Calculated properties

At the r2SCAN level, Ir substituting for Rh in YRuRh2C [Cmmm] (1 in 12) shows a substitution energy E_sub of 0.22 eV.
According to PBEsol, Ca₁₀N₄Se₃S [P1, no. 1] has an electron effective mass m* of 0.30 m_e.
At the MGGAC level, AlPdAg₇ [Imm2, no. 44] shows a calculated energy gap of 0.00 eV.
According to optB88-vdW, strontium zinc oxide [Cmcm, no. 63] has an E_form of -2.38 eV per atom.
At the PBEsol+DMFT level, CdCrO₆I [P312, no. 149] (remark: not the ground state) shows a maximum long-time d-shell magnetic moment in the paramagnetic phase of 2.902 Bohr magnetons and a largest unscreened (instantaneous) d-shell local moment of 3.056 Bohr magnetons.
According to r2SCAN, Pd2In3 [P-3m1] has a mean density of states in a window of roughly ±0.4 eV centred on EF of 0.261 states/eV per atom.
According to HISS+SOC, SnLa₂Se₅(100) surface [Pbam, no. 55] (film 8.1 angstroms in thickness) has a calculated Eg (direct) of 1.235 eV.
According to revTPSS, Sc₃SiC [Pm3̄m, no. 221] has an E_form of -0.78 eV per atom.
At the r2SCAN level, Na₃HClF [C2/m, no. 12] (remark: doubtful: the cell and its end members may not have kept one structure) shows an alloy formation enthalpy from the P3̄m1 parent compounds Na₃HF₂ and Na₃HCl₂ of 58.44 meV per atom.
According to MACE-MPA-0+D3(BJ) (machine-learned potential), TaLaSrBaO₆ [Cm, no. 8] has an atomic volume of 15.8 Å³/atom.
At the PBEsol level, Li substituting for Co in NaGdCoWO6 [P21] (1 in 4) shows a mean density of states in a window of roughly ±0.4 eV centred on EF of 0.310 states/eV per atom, a spin polarization near the Fermi level of -81.72 %, a total spin moment per cell of 38 Bohr magnetons and a largest local spin magnetic moment μ_spin of 6.867 Bohr magnetons.
According to PBEsol, a slab cut parallel to the (100) plane of Pd₂SrSb₂ (approximately 14 Å thick, with Pt on the outermost Pd sites) has a vacuum work function of 4.07 eV.
At the r2SCAN level, Al₅P₂As₃(100) surface [C2, no. 5] (film 17.7 angstroms in thickness) shows an E_vac − E_CBM of 4.51 eV.
At the SCAN0 level, a neutral N vacancy (V_N) (site 4 of 7) in Ga₆In₂N₇As [P3m1, no. 156] (48 atoms per supercell) shows a calculated occupied-unoccupied gap of 0.000 eV.
According to mTASK, a neutral H interstitial in PdNb2S6 [C2/m] (27-atom cell) has a mean density of states in a window of roughly ±0.4 eV centred on EF of 0.149 states/eV per atom.
According to HSE06, a neutral B vacancy (V_B) in Al₂PdFe₂B₂ [Cmmm, no. 65] (35-site supercell, all Δμ = 0 relative to the elemental phases) (remark: doubtful: it includes the strain energy of another functional's geometry) has a defect formation enthalpy ΔHf of 0.93 eV.
At the PBEsol level, Ga₂Zn₂Cu₇(010) surface [Imm2, no. 44] (film 16.2 angstroms in thickness) shows a vacuum work function of 4.44 eV.
At the N12 level, substitutional Al on the Ga site (Al_Ga) (site 4 of 5) in Ga₅In₃P₇As [Pmm2, no. 25] (1 of 10 replaced) (remark: doubtful: it includes the strain energy of another functional's geometry) shows a substitution energy E_sub of -0.06 eV.
According to r2SCAN, substitutional Mn on the Ru site (Mn_Ru) (site 2 of 2) in 6H-barium ruthenate [P6₃/mmc, no. 194] (1 of 6 replaced) (remark: doubtful: the run may have ended in a false, metastable or unconverged electronic or spin state) has a spin polarization near the Fermi level of -17.68 % and a total spin moment per cell of 5.38 Bohr magnetons.
At the r2SCAN level, a neutral Hf vacancy (V_Hf) in AlFe₂Hf [P4/mmm, no. 123] (32-site supercell, all Δμ = 0 relative to the elemental phases) (remark: doubtful: two programs disagree under PBEsol) shows a defect formation enthalpy ΔHf of 2.13 eV.
According to r2SCAN, substitutional As on the N site (As_N) in In₂La₆N [Fm3̄m, no. 225] (1 of 4 replaced) has a lattice parameter along the a axis of 10.40 Å, a ⟨d⟩ from the doped site to its 6 NNs of 2.813 Å and a per-atom volume change ΔV/V0 of 2.956 %.
At the PBEsol level, a neutral Pd vacancy (V_Pd) (5-fold site) in Ga₄CuPd₃Y₂ [P4̄m2, no. 115] (30-site supercell, all Δμ = 0 relative to the elemental phases) shows a defect formation enthalpy ΔHf of 1.66 eV.
According to r2SCAN, GaZn₄Ba₅(110) surface [P4/mmm, no. 123] (film 11.3 angstroms in thickness) has a mean density of states in a window of roughly ±0.2 eV centred on EF of 0.832 states/eV per atom.
According to r2SCAN, a neutral Sb-on-Si antisite in Ni9Si2Sb [P4/mmm] (48-atom cell, from the pure elements) has a defect formation enthalpy ΔHf of 1.65 eV.
According to r2SCAN, Br substituting for Te (next to 4 Cd) in MgCd5S4Te2 [P3m1] (1 in 8) has a lattice parameter along the a axis of 4.308 Å, a unit-cell edge length c of 21.07 Å, a ⟨d⟩ from the doped site to its 4 NNs of 2.920 Å and a per-atom volume change ΔV/V0 of 0.349 %.
At the r2SCAN level, Zn₅La₄Ca(110) surface [P4/mmm, no. 123] (film 7.8 angstroms in thickness) shows a mean density of states in a window of roughly ±0.2 eV centred on EF of 0.857 states/eV per atom.
According to HISS, Al₃Rh₂(0001) surface [P3̄m1, no. 164] (film 10.2 angstroms in thickness) has a vacuum work function of 4.51 eV.
According to PBEsol+DMFT, kotoite-type Co₃B₂O₆ (remark: not the ground state) has a maximum long-time d-shell magnetic moment in the paramagnetic phase of 2.885 Bohr magnetons and a largest unscreened (instantaneous) d-shell local moment of 2.905 Bohr magnetons.
At the PBEsol level, BiPtS(001) surface [P2₁3, no. 198] (film 12.6 angstroms in thickness) shows a calculated energy gap of 0.00 eV.
According to PBEsol, SrRuNiO6 [P312] has a net magnetic moment μ of 0.22 μB per atom.
At the N12-SX level, the (10-10) surface of In5AlAs6 [P31m] (12.7 Å film) shows an ionization potential of 5.21 eV.
At the r2SCAN+D3(BJ) level, AlGaAg₆ [P4/mmm, no. 123] shows a mean density of states in a window of roughly ±0.4 eV centred on EF of 0.274 states/eV per atom.